Task: estimate the HSE06 result for rhombohedral Ga4BiSb3S8 (R-3m) (remark: doubtful: it includes the strain energy of another functional's geometry).
Answer: mixing enthalpy with respect to R-3m GaBiS2 and R-3m GaSbS2 2.558 meV per atom